According to ωB97X-D3(BJ), the reactant complex of the gas-phase oxidative addition Ru(CH3)Cp(CO) + SiH2Cl2 → Ru(SiH2Cl)(CH3)CpCl(CO) (calculated as a singlet) has a Si-Cl distance (bond that the reaction breaks) of 2.08 Å, a Si-Cl Mayer bond order (bond that the reaction breaks) of 1.08, a Ru-Si distance (bond that the reaction forms) of 2.31 Å, a Ru-Si Mayer bond order (bond that the reaction forms) of 0.86, a Ru-Cl distance (bond that the reaction forms) of 3.60 Å and a Ru-Cl Mayer bond order (bond that the reaction forms) of 0.04.
According to ωB97X-D3(BJ), the gas-phase reaction SiCl3(CH2CH2CH3) + Si(O)(OSiH3)2 → SiCl(OSiH3)2(OSiCl2(CH2CH2CH3)) (second reactant: a molecular model of a silanone, which is an Si=O; surface modeled: silica) has a Si-Cl distance (reacting bond in the first reactant) of 2.04 Å, a Si-Cl Mayer bond order (reacting bond in the first reactant) of 1.20 and a Hirshfeld charge on the Si in the first reactant of 0.36 e.
According to ωB97X-D3(BJ), the transition state of the gas-phase silylation SiH2Cl2 + Si2H6 → SiH3SiH2Cl + SiH3Cl (singlet path) has a Si-Cl distance (breaking bond) of 2.36 Å, a Si-Cl Mayer bond order (breaking bond) of 0.60, a Si-Si distance (breaking bond) of 2.51 Å, a Si-Si Mayer bond order (breaking bond) of 0.54, a Si-Si distance (forming bond) of 2.53 Å and a Si-Si Mayer bond order (forming bond) of 0.52.
According to ωB97X-D3(BJ), gaseous SiCl3(StBu)⁺ (doublet, cation of: (tert-butanethiolato)trichlorosilane) has a Si-Cl distance (center to ligand) of 1.990 Å, a Si-S distance of 2.227 Å, a smallest Cl-Si-Cl angle of 113 degrees, a largest Cl-Si-Cl angle of 114 degrees, a smallest Cl-Si-S angle of 101 degrees and a largest Cl-Si-S angle of 109 degrees.
According to ωB97X-D3(BJ), gaseous SiClBr3 (name: tribromochlorosilane) has a Si-Cl distance of 2.022 Å, a Si-Br distance (center to ligand) of 2.180 Å, a Br-Si-Br angle of 110 degrees and a Br-Si-Cl angle of 109 degrees.
According to ωB97X-D3(BJ), the prereaction complex for WCl5(g) + Si(OH)(OSiH3)3(g) → W(OH)Cl4(g) + SiCl(OSiH3)3(g) (doublet; second reactant: a molecular model of a lone silanol; surface modeled: silica) has a Si-Cl distance (bond that the reaction forms) of 3.41 Å and a Si-Cl Mayer bond order (bond that the reaction forms) of 0.04.
According to ωB97X-D3(BJ), the transition state for SiCl(CH3)3 + Si(OSiH3)3 → Si(CH3)3 + SiCl(OSiH3)3 in the gas phase (doublet path; second reactant: a molecular model of an E′ centre, which is a threefold Si with an unpaired electron; surface modeled: silica) has a Si-Cl distance (breaking bond) of 2.58 Å, a Si-Cl Mayer bond order (breaking bond) of 0.40, a Si-Cl distance (forming bond) of 2.46 Å and a Si-Cl Mayer bond order (forming bond) of 0.50.
At the ωB97X-D3(BJ) level, the formation of SiH2ClSiHCl2 from SiHCl3 and SiH2 via gas-phase insertion shows a Si-Cl distance (broken bond, in the product) of 3.53 Å, a Si-Cl Mayer bond order (broken bond, in the product) of 0.03, a Si-Si distance (new bond in the product) of 2.32 Å, a Si-Si Mayer bond order (new bond in the product) of 0.91, a Si-Cl distance (new bond in the product) of 2.06 Å and a Si-Cl Mayer bond order (new bond in the product) of 1.13.
At the ωB97X-D3(BJ) level, the gas-phase reaction SiCl(CH3)3 + SiH(OSiH3)3 → SiH(CH3)3 + SiCl(OSiH3)3 (second reactant: a molecular model of a hydride; surface modeled: silica) shows a Si-Cl distance (reacting bond in the first reactant) of 2.08 Å, a Si-Cl Mayer bond order (reacting bond in the first reactant) of 1.09, a Hirshfeld charge on the Si in the first reactant of 0.39 e, a Si-H distance (reacting bond in the second reactant) of 1.47 Å, a Si-H Mayer bond order (reacting bond in the second reactant) of 0.97 and a Hirshfeld charge on the Si at the reaction site in the second reactant of 0.56 e.
According to ωB97X-D3(BJ), the transition state of the gas-phase reaction TiCl4 + Si(CH3)(OSiH3)3 → Ti(CH3)Cl3 + SiCl(OSiH3)3 (singlet path; second reactant: a molecular model of a methyl; surface modeled: a low-k organosilicate) (remark: another of the model's groups binds in the highest saddle, which may lie too low) has a Si-Cl distance (forming bond) of 2.15 Å and a Si-Cl Mayer bond order (forming bond) of 0.86.
At the ωB97X-D3(BJ) level, gaseous SiClBrI2 (name: bromochlorodiiodosilane) shows a Si-Cl distance of 2.028 Å, a Si-Br distance of 2.187 Å, a Si-I distance (center to ligand) of 2.391 Å, a Br-Si-Cl angle of 109 degrees, a Br-Si-I angle of 110 degrees and a Cl-Si-I angle of 109 degrees.
According to ωB97X-D3(BJ), the product complex of the gas-phase ligand exchange SiHCl3 + Al(C2H5)3 → SiHCl2CH2CH3 + Al(C2H5)2Cl (singlet) has a Si-Cl distance (bond that the reaction breaks) of 3.38 Å, a Si-Cl Mayer bond order (bond that the reaction breaks) of 0.06, a Al-C distance (bond that the reaction breaks) of 4.33 Å, a Al-C Mayer bond order (bond that the reaction breaks) of 0.00, a Si-C distance (bond that the reaction forms) of 1.85 Å and a Si-C Mayer bond order (bond that the reaction forms) of 1.12.
At the ωB97X-D3(BJ) level, the post-reaction complex for the gas-phase ligand metathesis ReCl5 + Si2H6 → ReHCl4 + SiH3SiH2Cl (S = 1) shows a Si-Cl distance (bond that the reaction forms) of 2.06 Å and a Si-Cl Mayer bond order (bond that the reaction forms) of 1.17.
At the ωB97X-D3(BJ) level, the encounter complex of W(CO)5 and SiH2Cl2 en route to the oxidative-addition product W(SiH2Cl)Cl(CO)5 in the gas phase (calculated as a singlet) shows a Si-Cl distance (bond that the reaction breaks) of 2.06 Å, a Si-Cl Mayer bond order (bond that the reaction breaks) of 1.15, a W-Si distance (bond that the reaction forms) of 2.55 Å, a W-Si Mayer bond order (bond that the reaction forms) of 0.61, a W-Cl distance (bond that the reaction forms) of 3.91 Å and a W-Cl Mayer bond order (bond that the reaction forms) of 0.03.
According to ωB97X-D3(BJ), the prereaction complex for the ligand exchange NbCl5(g) + SiH(CH3)3(g) → NbHCl4(g) + SiCl(CH3)3(g) (calculated as a singlet) has a Si-Cl distance (bond that the reaction forms) of 3.56 Å and a Si-Cl Mayer bond order (bond that the reaction forms) of 0.00.
According to ωB97X-D3(BJ), the transition state of the gas-phase ligand exchange SiCl4 + SiH2Cl2 → SiHCl3 + SiHCl3 (singlet pathway) has a Si-Cl distance (forming bond) of 2.22 Å and a Si-Cl Mayer bond order (forming bond) of 0.76.
At the ωB97X-D3(BJ) level, the prereaction complex for the ligand exchange ScCl3(g) + Si2H6(g) → ScHCl2(g) + SiH3SiH2Cl(g) (calculated as a singlet) shows a Si-Cl distance (bond that the reaction forms) of 3.55 Å and a Si-Cl Mayer bond order (bond that the reaction forms) of 0.00.
At the ωB97X-D3(BJ) level, the gas-phase protolysis Si(CH3)3(N(CH3)2) + HCl → SiCl(CH3)3 + HN(CH3)2 shows a Si-Cl distance (new bond in the first product) of 2.08 Å, a Si-Cl Mayer bond order (new bond in the first product) of 1.09, a Hirshfeld charge on the Si in the first product of 0.39 e, a H-N distance (new bond in the second product) of 1.01 Å and a H-N Mayer bond order (new bond in the second product) of 0.98.
According to PBE0-D3(BJ), gaseous SiCl2(NH2)2 has a Si-Cl distance (centre to ligand) of 2.057 Å, a Si-N distance (centre to ligand) of 1.689 Å, an intrinsic atomic orbital charge on the central Si of 1.37 e and a Bader charge on the central Si of 3.08 e.
At the ωB97X-D3(BJ) level, gaseous SiCl(OEt) (name: chloro(ethoxo)silicon) shows a Si-Cl distance of 2.114 Å, a Si-O distance of 1.624 Å and a Cl-Si-O angle of 103 degrees.
According to ωB97X-D3(BJ), the ZnCl2 + Si2H6 → ZnHCl + SiH3SiH2Cl TS (ligand exchange, gas phase) (singlet pathway) has a Si-Cl distance (forming bond) of 2.34 Å and a Si-Cl Mayer bond order (forming bond) of 0.65.
According to ωB97X-D3(BJ), the transition state of the gas-phase reaction SiCl3(CH2CH2CH3) + Si(OH)3(Si(OH)3) → Si(OH)3(SiCl2(CH2CH2CH3)) + SiCl(OH)3 (singlet path; second reactant: a molecular model of an oxygen vacancy, which is an Si-Si bond; surface modeled: silica) (remark: another of the model's groups binds in the highest saddle, which may lie too low) has a Si-Cl distance (forming bond) of 2.94 Å and a Si-Cl Mayer bond order (forming bond) of 0.20.
At the ωB97X-D3(BJ) level, gaseous SiCl(NH2)⁺ (doublet, cation of: amidochlorosilicon) shows a Si-Cl distance of 1.966 Å, a Si-N distance of 1.643 Å and a Cl-Si-N angle of 120 degrees.
According to ωB97X-D3(BJ), gaseous SiCl(OMe)2 (name: chlorodimethoxosilicon) has a Si-Cl distance of 2.081 Å, a Si-O distance (center to ligand) of 1.628 Å, a Cl-Si-O angle of 110 degrees and a O-Si-O angle of 105 degrees.